DFT results

Crystal, Symmetry, System, Theory, Remark, Result, experiment
Mo, Im-3m, "(312) surface, unreconstructed, vicinal to (211)", r2SCAN+rVV10 on rescaled PBEsol geometries, not checked against measurements, surface energy 3.60 J/m2, Mo (Im-3m): mean surface energy = 1.96 J/m² (solid at melting point)
a free-standing (111) film of 5 cation layers cut from non-polar orthorhombic (Pbcn) Hf0.5Zr0.5O2, -, "indexed on a 4.9 × 5.7 × 5.2 Å cell, Hf and Zr in alternate planes, at +1.5% biaxial strain, bare", PBEsol on r2SCAN+rVV10 geometries, not checked against measurements, "surface energy (mean of both faces, relative to the equally strained crystal) 1.29 J/m2; total energy referenced to the zero-strain bulk monoclinic phase (space group P21/c) 564.4 meV per cation; bulk energy change from the unstrained monoclinic (P21/c) phase to the parent crystal at the slab's strain 161.8 meV per cation; magnitude of the vacuum potential step across the slab 0.10 eV", -